DFT results

At the r²SCAN level, the point defect Ar$_{i}$ in Zn$_{2}$SnO$_{4}$ [P4$_{1}$22, No. 91] shows a QTAIM charge of the Ar atom with the defect in the 0 charge state of -0.03 e.